{"compound": "copper dialuminide", "space_group": "I4/mcm", "system": "freestanding 0.8 nm thick membrane with (100) surface orientation, made, atomic layers: 8, termination: Al on both faces, as-cut spacing to next Al layer: 1.09 Å, adsorbate: ordered N on top face, coverage: 3.5 atoms/nm²", "method": "PBEsol on rescaled r2SCAN geometries", "remark": "not checked against measurements; partly reconstructed from the ideal cut", "adsorption energy per N atom relative to ½ N2 (negative = bound, no ZPE) [eV]": -1.12}